With r²SCAN+U+rVV10, we obtain for TlVCl3 [P63/mmc] an effective mass of electrons of 1.40 m0. Calculations on TiNb3 [P4/mmm] with DFT (r2SCAN) yield a Nb–Nb nearest-neighbor distance of 2.85 Å and a Ti–Nb nearest-neighbor distance of 2.85 Å. With DFT (r2SCAN), we obtain for Li3Mn2NpS6 [C2/m] a saturation magnetization of 0.64 T and a spin polarisation P(EF) of 100 %. Calculations on ScCu4Al [F-43m] with DFT (r2SCAN) yield a free-carrier plasma frequency of 1.83 eV, a root-mean-square Fermi velocity of 3.93 ×10⁵ m/s and a product of resistivity and mean free path of 70.3 ×10⁻¹⁶ Ω m². Calculations on Ta2CoIrSn2 [Pm] with DFT (r2SCAN) yield a volume of 18.6 Å³ per atom. Calculations on Ca3Pt3Ga8 [Immm] with DFT (r2SCAN) yield a colour parameter L* of 80, an a* (CIELAB colour) of -1, a b* value of 2 and a CIE 1976 a,b chroma of 2. Calculations on Sc3Pd4Ga [P4/mmm] with DFT (r2SCAN) yield a Ga quadrupolar coupling magnitude of 4.70 MHz and a position of the highest-frequency peak in the gallium NQR spectrum of 2.35 MHz. Calculations on BaBS3 [P1] with r²SCAN+rVV10 yield a B/G of 2.36, a longitudinal sound velocity vL of 3.84 km s⁻¹, a transverse wave speed cT of 2.00 km s⁻¹, an average speed of sound of 2.24 km s⁻¹, a Debye temp. of 228 K and a minimal lattice thermal conductivity (k_min) of 0.51 W/m-K. With DFT (r2SCAN), we obtain for CaIrZnIn [C2/m] a reflectance at 450 nm of 51 %, a reflectance at 550 nm of 57 %, a reflectance at 633 nm of 56 % and a reflectance at 650 nm of 56 %. Calculations on NpTaO4 [P2/c] with r²SCAN shifted to the HSE06 gap yield a refractive index at 589 nm normal to the ab plane of 2.56, a refractive index for 589 nm light polarised parallel to the b-axis of 2.65 and an index of refraction along a at a wavelength of 589 nm of 2.85. With r²SCAN+U, we obtain for Na3Cr(AsO4)(CO3) [P21/m] a C–O nearest-neighbor distance of 1.28 Å, an As–O nearest-neighbor distance of 1.67 Å, a Cr–O nearest-neighbor distance of 2.05 Å and a Na–O nearest-neighbor distance of 2.26 Å. Calculations on cubic perovskite RbHgF3 [Pm-3m] with r²SCAN shifted to the HSE06 gap yield a linear absorption coefficient (direct transitions, 589 nm) of 0.00 per μm and a η_max of an ideal 0.5 μm thick solar cell (direct transitions only) of 0.0 %. Calculations on Na4PuO4(OH)3·2H2O [P-1] with DFT (r2SCAN) yield a formation energy of -1.63 eV/atom. With DFT (r2SCAN), we obtain for RhPt3 [Pmmm] a Rh spin moment magnitude (with SOC) of 0.85 μ_B, a Pt spin moment magnitude (with SOC) of 0.29 μ_B and a net spin magnetisation including spin-orbit coupling of 1.68 μB per formula unit. Calculations on MgCd(NO2)4·2H2O [C2/c] with DFT (r2SCAN) yield a number of 4d electrons per cadmium atom in filled states of 10, a Cd 4d-band center vs. VBM (occupied states) of -6.58 eV, a number of 2p electrons per nitrogen atom in filled states of 2.5, a N 2p-band center vs. VBM (occupied states) of -5.76 eV, a number of 1s electrons per hydrogen atom in filled states of 0.4 and a H 1s-band center vs. VBM (occupied states) of -7.46 eV. With DFT (r2SCAN), we obtain for TaPd15Sn4 [P4/mmm] a colour parameter L* of 84, an a* (CIELAB colour) of 0.00, a b* value of 4 and a CIE 1976 a,b chroma of 4.